Computed values

non-crystalline InGaZnO4, reaction In-O + H2 → In-H + H-O of one molecule with one In-O bond, at one 2.18 Å bond picked as typical, with the attacked In bonded to 5 O, and the leaving O to 1 Ga, 1 Zn and 1 In at angles of 114° and 126° to the bond, before the molecule comes by r2SCAN+rVV10 (remark: a learned potential made the glass) → Bader charge on In at the site of attack 1.89 e, atoms-in-molecules (AIM) net charge of the leaving oxygen -1.29 e